DFT results

compound & symmetry & case & method & remark & result \\
\hline
IrSn4 & No. 68 & r2SCAN-optimized geometry with lattice parameters c < a < b & LAK & - & ballistic conductance per area (across the (111) plane) 0.386 ×10¹⁵ S/m² \\
YPt2B & No. 180 & r2SCAN-relaxed structure & HSE06 & - & ballistic conductance per area (across the (0001) plane) 0.128 ×10¹⁵ S/m²; ballistic conductance per area (across the (10-10) plane) 0.0945 ×10¹⁵ S/m²; ballistic conductance per area (across the (11-20) plane) 0.0935 ×10¹⁵ S/m²; ballistic conductance per area (across the (10-11) plane) 0.108 ×10¹⁵ S/m² \\
TaFeP & No. 62 & relaxed using the r2SCAN functional, b the shortest axis and c the longest & r²SCAN & - & ballistic conductance per area (across the (001) plane) 0.186 ×10¹⁵ S/m²; ballistic conductance per area (across the (100) plane) 0.173 ×10¹⁵ S/m²; ballistic conductance per area (across the (010) plane) 0.226 ×10¹⁵ S/m²; ballistic conductance per area (across the (110) plane) 0.210 ×10¹⁵ S/m²; ballistic conductance per area (across the (101) plane) 0.183 ×10¹⁵ S/m²; ballistic conductance per area (across the (011) plane) 0.221 ×10¹⁵ S/m² \\
V2B3 & No. 63 & r2SCAN-optimized geometry with lattice parameters c < a < b & PBEsol & - & ballistic conductance per area (across the (001) plane) 0.879 ×10¹⁵ S/m²; ballistic conductance per area (across the (100) plane) 0.740 ×10¹⁵ S/m²; ballistic conductance per area (across the (010) plane) 0.612 ×10¹⁵ S/m²; ballistic conductance per area (across the (110) plane) 0.737 ×10¹⁵ S/m²; ballistic conductance per area (across the (101) plane) 0.775 ×10¹⁵ S/m²; ballistic conductance per area (across the (011) plane) 0.874 ×10¹⁵ S/m² \\
Pt3Ga & No. 140 & r2SCAN-relaxed structure & PBEsol & the lattice has imaginary phonons at 295 K in one or more functionals & ballistic conductance per area (across the (001) plane) 0.501 ×10¹⁵ S/m²; ballistic conductance per area (across the (100) plane) 0.572 ×10¹⁵ S/m²; ballistic conductance per area (across the (110) plane) 0.591 ×10¹⁵ S/m²; ballistic conductance per area (across the (101) plane) 0.572 ×10¹⁵ S/m²; ballistic conductance per area (across the (111) plane) 0.580 ×10¹⁵ S/m² \\
YPt2Si2 & No. 139 & r2SCAN-relaxed structure & LAK & - & ballistic conductance per area (across the (001) plane) 0.728 ×10¹⁵ S/m²; ballistic conductance per area (across the (100) plane) 0.620 ×10¹⁵ S/m²; ballistic conductance per area (across the (110) plane) 0.602 ×10¹⁵ S/m²; ballistic conductance per area (across the (101) plane) 0.654 ×10¹⁵ S/m²; ballistic conductance per area (across the (111) plane) 0.623 ×10¹⁵ S/m² \\
LuZn2 & Imma & r2SCAN structure, axes a < b < c & r2SCAN with spin–orbit coupling & - & ballistic conductance per area (across the (111) plane) 0.564 ×10¹⁵ S/m² \\
Ca2Ni3Ge2 & No. 51 & structure optimized with r2SCAN, axes chosen so that a > c > b & LAK & - & ballistic conductance per area (across the (111) plane) 0.429 ×10¹⁵ S/m² \\
La3Nb2N6 & No. 139 & r2SCAN-relaxed structure & r2SCAN with spin–orbit coupling & - & ballistic conductance per area (across the (001) plane) 0.0354 ×10¹⁵ S/m²; ballistic conductance per area (across the (100) plane) 0.247 ×10¹⁵ S/m²; ballistic conductance per area (across the (110) plane) 0.264 ×10¹⁵ S/m²; ballistic conductance per area (across the (101) plane) 0.243 ×10¹⁵ S/m²; ballistic conductance per area (across the (111) plane) 0.262 ×10¹⁵ S/m² \\
cementite-type Pd3Si & - & r2SCAN-optimized geometry with lattice parameters c < a < b & LAK & - & ballistic conductance per area (across the (111) plane) 0.245 ×10¹⁵ S/m² \\
LaTe3 & No. 63 & r²SCAN geometry, a < c < b setting & r2SCAN with spin–orbit coupling & without dispersion, so weakly bound layers or chains may lie too far apart & ballistic conductance per area (across the (111) plane) 0.377 ×10¹⁵ S/m² \\
Ni6Si2B & No. 189 & r2SCAN-relaxed structure & HSE06 & - & ballistic conductance per area (across the (0001) plane) 0.849 ×10¹⁵ S/m²; ballistic conductance per area (across the (10-10) plane) 0.534 ×10¹⁵ S/m²; ballistic conductance per area (across the (11-20) plane) 0.548 ×10¹⁵ S/m²; ballistic conductance per area (across the (10-11) plane) 0.785 ×10¹⁵ S/m² \\